Simulation summary

Calculations on the gas-phase dissociation CCl2⁻ → CCl⁻ + Cl with ωB97M-V//ωB97X-D3(BJ) (remark: not checked against measurements) yield a dissociation energy at 0 K of 3.72 eV.
Calculations on gaseous CCl2Br2 (name: dibromodichloromethane) with ωB97X-D3(BJ) yield a C-Cl distance (center to ligand) of 1.755 Å, a C-Br distance (center to ligand) of 1.927 Å, a Br-C-Br angle of 109 degrees, a smallest Br-C-Cl angle of 109 degrees, a largest Br-C-Cl angle of 110 degrees and a Cl-C-Cl angle of 110 degrees.
Calculations on aluminum-doped ZrO₂, antipolar orthorhombic phase (Pbca), 6.25% of cation sites doped, 1.56% of oxygen sites vacant as compensation (epitaxially strained to the (111) plane of the polar phase at -2% biaxial strain, in its own lowest-energy orientation, single Zr₃₀Al₂O₆₃ SQS) with r2SCAN+rVV10 yield a volume per cation site of 32.82 Å³ and a mean in-plane stress (positive if tensile) of -5.4 GPa.
Calculations on the gas-phase dissociation InMeF(dmp) → InMeF + dmp (dmp: 3-dimethylaminopropyl) with B2GP-PLYP-D3(BJ)//ωB97X-D3(BJ) (remark: not checked against measurements) yield a bond dissociation energy at 0 K of 3.37 eV.
Calculations on H_i near the amorphous SiO₂/amorphous InGaZnO₄ interface, model 2 (d = 0.6 Å from interface 1 into a-InGaZnO₄, bonding: 1 O (q = +1), 1 In + 1 Zn (q = -1), EF = VBM of a-InGaZnO₄, reference: molecular H₂) with HISS (remark: one site in one model; includes a wider rearrangement of the stack; not checked against measurements) yield a formation energy (charge +1) of -3.71 eV.
Calculations on polar orthorhombic (Pca21) Hf0.5Zr0.5O2 (stress-free, one quasi-random Hf16Zr16O64 cell) with r²SCAN yield a mean static permittivity (at fixed strain) of 23.6, a static permittivity along the long axis a (at fixed strain) of 20.5, a static permittivity along b (at fixed strain) of 25.8 and a static permittivity along the polar axis c (at fixed strain) of 24.6.
Calculations on cleavage of hydrogen from surface-bound CH₂, with CH and H both staying adsorbed, on tetragonal WSi₂(112) terminated by silicon with RPBE//rev-vdW-DF2 (remark: the surface itself rearranges) yield an activation barrier from the adsorbed reactant of 0.82 eV.
With r²SCAN, we obtain for ZrO₂:Sr (Pca2₁, 3.12% cation-site substitution, 1.56% of O sites vacant for charge balance) ((111) layer biaxially strained by +3%, one Zr₃₁SrO₆₃ quasirandom cell, no configurational averaging) (remark: not checked against measurements; the polar phase is strongly distorted) a mean static permittivity (at fixed strain) of 35.1, a static permittivity normal to the film (at fixed strain) of 37.4, a mean optical permittivity of 4.93, a static permittivity along the long axis a (at fixed strain) of 24.0, a static permittivity along b (at fixed strain) of 35.0 and a static permittivity along the polar axis c (at fixed strain) of 46.3.
With RPBE//r2SCAN+rVV10, we obtain for the reaction AlBr* + 2 F* → Al vacancy + AlF2Br(g) at a top Al atom (originally bonded to 3 O and 3 F) on α-Al₂O₃(0001) slab with a fluorinated surface holding 15.3 F per nm² (simulation cell with a 1.37 nm² cross-section parallel to the surface) (remark: not checked against measurements) a desorption energy of the etch product of 1.02 eV.
Calculations on the dissociation of adsorbed RuH(PF₂)(PF₃)₂ into adsorbed Ru(PF₂)(PF₃)₂ and H on Ru(0001) with r2SCAN+rVV10//rev-vdW-DF2 (remark: this method puts whole depositions too far uphill) yield a reaction energy (each species adsorbed separately) of 0.05 eV.
With rev-vdW-DF2//r2SCAN+rVV10, we obtain for the reaction O-H* + RuCp2 → O-Ru(C5H5)* + CpH (RuCp2 = bis(cyclopentadienyl)ruthenium) on hydroxylated monoclinic ZrO2(-111), with 4.5 bridging OH per nm² (1.33 nm² cell) (remark: r2SCAN+rVV10 missed its lab check on barriers) an activation barrier (from the adsorbed state) of 1.90 eV and a transition-state energy (relative to the separated reactants) of 1.19 eV.
With transition-state theory on rev-vdW-DF2 on r2SCAN+rVV10 geometries, we obtain for one NH3 molecule in amorphous phase of SiO₂ (remark: not checked against measurements; a learned potential made the glass; uncertain by an order of magnitude or more; a real film may be far more permeable; in some cells a lower path may be missing) a log10 of the permeability in mol/(m s Pa) (dilute gas, 200 °C, median over 5 cells) of -18.6, a log10 of the permeability in mol/(m s Pa) (dilute gas, 400 °C, median over 5 cells) of -17.6 and a log10 of the permeability in mol/(m s Pa) (dilute gas, 900 °C, median over 5 cells) of -16.6.
With r²SCAN, we obtain for interstitial H in amorphous In-Ga-Zn-O with an In:Ga:Zn atomic ratio of 5:1:3 (q = -1, hydroxyl site: O coordinated by In (2.25 Å), In (2.27 Å), In (2.34 Å), next O 1.72 Å away from H) (remark: a learned potential made the glass; this method's wavenumbers just missed their lab check) a harmonic O-H stretch wavenumber of 3301 cm-1, a O-H bond length of 0.986 Å and a Bader charge of H of 0.59 e.
With rev-vdW-DF2, we obtain for an ordered monolayer of the phosphonic acid C2H7O3P (R-PO(OH)2 → RPO3H* + H*, R = ethyl, H* on a surface anion) on clean Cu₂O(111) surface (packing density 3.23 molecules/nm², 1 per supercell) (remark: this kind of calculation missed its lab check; a non-stoichiometric surface may be more stable; includes a rearrangement of the surface) a monolayer thickness (from the uncoated surface's top atom to the molecules', not counting H) of 4.1 Å.
Calculations on the dication [Hf(C₂H₃O₂)(OH)(H₂O)₄]²⁺ in water (pentagonal bipyramidal, singlet, ligand bound by 2 carboxyl O; ligand, in any protonation state: acetate) with B3LYP-D4/C-PCM with no outer waters yield a shortest bond length from Hf to the ligand's carboxyl O of 2.217 Å, a longest bond length from Hf to the ligand's carboxyl O of 2.222 Å, a bond length from Hf to hydroxide of 1.909 Å, a shortest bond length from Hf to water of 2.217 Å and a longest bond length from Hf to water of 2.250 Å.
Calculations on interstitial O (Oᵢ) diffusion in Cu (Fm3̄m, No. 225) with RPBE on rescaled r2SCAN geometries (remark: the same calculation in r2SCAN missed its lab check on diffusivities) yield a migration barrier for diffusion in three dimensions (without zero-point energy) of 0.45 eV and a migration barrier for diffusion in three dimensions (with zero-point energy from r2SCAN) of 0.45 eV.
Calculations on the reaction InMe3 → InMe2* + Me* (InMe3 = trimethylindium) at a full inhibitor layer of aniline (bound by aniline → C6H6N* + ½ H2; 2.6 per nm²) on clean Mo(110) (1.54 nm² surface unit cell, gas-phase pressure of 10 Pa) with transition-state theory on optB88-vdW//r2SCAN+rVV10 (remark: not checked against measurements; an unconfirmed saddle; its electronic state is in doubt; with estimated vibrations) yield a log10 of the rate constant of the reaction from the adsorbed state in s⁻¹ (250 °C) of -7.6.
With optB86b-vdW, we obtain for a parallel bilayer of PtSe2 on HfSe2 in AbC CaB stacking (stacking written from the bottom layer up, anion sites capitalized, lattice mismatch fully accommodated by strain) (remark: not checked against measurements) an electrostatic potential step (vacuum above minus below) of 78.7 mV.
Calculations on an O atom (bonded to 1 Ga and 3 Zn at 1.92 to 2.04 Å) in a-Ga-Zn-O (cation ratio Ga:Zn = 1:2) (melt-quench model no. 2, without defects) with HSE06 on r2SCAN geometries (remark: such values missed their lab check; a learned potential made the glass) yield a quadrupole coupling C_Q of ¹⁷O of 2.22 MHz.
Calculations on the etch step *ReF + *F → ReF2(g) (the Re is an adatom, and takes F from the terrace) on Re(0001) with a terrace F density of 3.8 per nm² (simulation cell with a 1.05 nm² cross-section parallel to the surface) with rev-vdW-DF2//r2SCAN+rVV10 (remark: not checked against measurements; the open-shell product is less sure) yield a reaction energy (to the separated products) of 5.40 eV, a desorption energy of the gaseous product of 5.70 eV and a desorption energy of the gaseous product (from its lowest adsorbed form found) of 5.82 eV.
Calculations on an O atom (bonded to 1 Ga and 3 Zn; 2.57 Å from the defect) at interstitial H (charge -1; as H on metal; nearest metals Zn at 1.7 Å, Ga at 1.7 Å, Zn at 2.3 Å, Zn at 2.7 Å and Ga at 3.1 Å) in amorphous In-Ga-Zn oxide (In:Ga:Zn = 4:1:1) with LAK on r2SCAN geometries (remark: such values missed their lab check; a learned potential made the glass; usually not the lowest form at this charge) yield a quadrupole coupling C_Q of ¹⁷O of -1.50 MHz.
Calculations on an O atom (bonded to 2 In and 1 Ga; 2.92 Å from the defect) at an O vacancy holding one H (charge -1; as H on metal; the missing O was bonded to 3 In and 1 Ga; nearest metals In at 1.7 Å, Ga at 2.2 Å, In at 2.2 Å, Ga at 2.5 Å and Ga at 3.5 Å) in amorphous In-Ga oxide (In:Ga = 2:1) with LAK on r2SCAN geometries (remark: such values missed their lab check; a learned potential made the glass; metals trap two of the electrons, and in HSE06 such forms are almost never as stable as charge +1) yield a quadrupole coupling C_Q of ¹⁷O of 3.21 MHz.
Calculations on an isolated [100] nanowire with a diameter of 1.2 nm, made of intermetallic PtAl (P2₁3, No. 198) (38-atom Al₁₉Pt₁₉ repeat unit) with PBEsol on rescaled r2SCAN geometries (remark: not checked against measurements) yield an excess energy over the bulk crystal (0 K) of 0.591 eV/atom and an excess energy per nominal surface area (0 K) of 1.97 J/m².
With r²SCAN, we obtain for a Nᵢ center in Nb (Im3̄m, No. 229) (most favorable position, N 6-fold coordinated by Nb, with respect to N in gaseous N₂) (remark: this method missed its lab check on heats of solution) a solution energy (without zero-point energy) of -2.85 eV and a solution energy (with zero-point energy) of -2.83 eV.